Ca3LaSi8 (P-4m2)
functional: DFT-PBE
V/N: 21.1 Å³/atom